First-principles data

monoclinic gallia, C_O, on the O site with 4 Ga neighbours at a mean 2.01 Å, net spin 1 μB at charge -1 and 0 μB at charge -2, in a metastable form at charge -1 by DD-r²SCAN (remark: the host also self-traps holes; such barriers missed their lab check, and real ones can be far lower) => E_b (Marcus), hole capture, q = -2 1.81 eV
4H-silicon carbide (space group P6_3mc), Ni_i, net spin 2 μB at charge +2 and 1 μB at charge +1, in a metastable form at charge +1 by r2SCAN (remark: other motions may carry the capture; such barriers missed their lab check, and real ones can be far lower) => E_b (Marcus), electron capture, q = +2 1.60 eV
baddeleyite (zirconium oxide), Si_Zr, net spin 0 μB at charge 0 and 1 μB at charge -1, in a metastable form at charge 0 by HISS (remark: other motions may carry the capture; the host also self-traps holes; from an extrapolated curve; such barriers missed their lab check, and real ones can be far lower) => E_b (Marcus), hole capture, q = -1 0.94 eV
monoclinic hafnium dioxide (space group P2_1/c), Mo_i, net spin 2 μB at charge +2 and 1 μB at charge +1, in a metastable form at charge +1 by r2SCAN (remark: such barriers missed their lab check, and real ones can be far lower) => E_b (Marcus), electron capture, q = +2 0.29 eV
alpha-aluminium oxide (space group R-3c), Ru_Al, net spin 2 μB at charge +1 and 1 μB at charge 0 by HSE06 (remark: such barriers missed their lab check, and real ones can be far lower) => E_b (Marcus), hole capture, q = 0 0.70 eV
α-quartz silicon dioxide, P_O, net spin 1 μB at charge +2 and 2 μB at charge +1, in a metastable form at charge +1 by DD-r²SCAN (remark: it has rearranged away from the named sites; other motions may carry the capture; the carrier changes its orbital on the way; one vibration describes it poorly; such barriers missed their lab check, and real ones can be far lower) => E_b (Marcus), hole capture, q = +1 0.10 eV
c-silicon, V_Si–F_i, net spin 1 μB at charge 0 and 2 μB at charge -1 by DD-r²SCAN (remark: a lower electronic state was found; the spin is unsure; such barriers missed their lab check, and real ones can be far lower) => E_b (Marcus), electron capture, q = 0 0.01 eV
germanium-I, V_Ge–F_i, net spin 1 μB at charge 0 and 2 μB at charge -1 by HSE06 (remark: the spin is unsure; such barriers missed their lab check, and real ones can be far lower) => E_b (Marcus), electron capture, q = 0 0.30 eV, E_b (Marcus), hole capture, q = -1 0.09 eV
zinc-blende SiGe, Nb_Si, an ordered alloy, net spin 1 μB at charge 0 and 2 μB at charge -1 by HISS (remark: such barriers missed their lab check, and real ones can be far lower) => E_b (Marcus), hole capture, q = -1 2.33 eV
zinc-blende gallium(III) arsenide, Ni_Ga, net spin 3 μB at charge 0 and 2 μB at charge -1 by DD-r²SCAN (remark: such barriers missed their lab check, and real ones can be far lower) => E_b (Marcus), electron capture, q = 0 1.67 eV, E_b (Marcus), hole capture, q = -1 0.02 eV
wurtzite GaN (space group P63mc), Mn on Ga's site, net spin 2 μB at charge +2 and 3 μB at charge +1 by r2SCAN (remark: such barriers missed their lab check, and real ones can be far lower) => E_b (Marcus), electron capture, q = +2 0.75 eV, classical barrier to hole trapping by the defect in charge state +1, from configuration-coordinate curves 0.02 eV, E_b (Marcus), hole capture, q = +1 0.02 eV
c-indium sesquioxide, S_O, net spin 1 μB at charge +1 and 0 μB at charge 0 by DD-r²SCAN (remark: one charge is never the lowest (negative U); the host also self-traps holes; such barriers missed their lab check, and real ones can be far lower) => E_b (Marcus), hole capture, q = 0 0.02 eV
β-silicon nitride (space group P6_3/m), Pt_i, net spin 1 μB at charge +1 and 0 μB at charge 0 by r2SCAN (remark: other motions may carry the capture; the carrier changes its orbital on the way; one vibration describes it poorly; such barriers missed their lab check, and real ones can be far lower) => E_b (Marcus), electron capture, q = +1 1.39 eV